DFT results

Crystal; Space group; Functional; Remark; Energy of mixing from PbSe and CdSe in the Fm-3m structure [meV/atom]
PbCd3Se4; No. 221; PET-OMAD-S (machine-learned potential); doubtful: the cell and its end members may not have kept one structure; 37.82
Pb3CdSe4; No. 221; optB88-vdW; doubtful: the cell and its end members may not have kept one structure; 43.44